DFT results

- H-covered Si(111), reaction GaCl3(g) + H* → GaCl2* + HCl(g) (exchange with a surface group; the two bonds swap partners) at a surface Si atom, surface supercell of 1.15 nm²: ωB97M-V//r2SCAN+rVV10 with a CCSD(T) cluster correction (remark: not checked against measurements) adsorption energy prior to reaction, negative for binding -0.55 eV, ΔE_rxn from the separated reactants to the separated products 0.18 eV, reaction energy ΔE, separated reactants → adsorbed products (before desorption) -0.07 eV, ΔE_des of the gaseous product 0.25 eV
- SiO2(101) (α-cristobalite, 4.9 single silanols/nm²), reaction O-H* + SiH2I2 → O-SiHI2* + H2 (first ligand exchange), simulation cell of area 1.63 nm²: rev-vdW-DF2//r2SCAN+rVV10 (remark: not checked against measurements) adsorption energy prior to reaction (negative values indicate binding) -0.50 eV, ΔE_rxn (separated reactants → separated products) -1.20 eV, ΔE (separated reactants → adsorbed products, before desorption) -1.26 eV, energy required to desorb the gaseous product 0.06 eV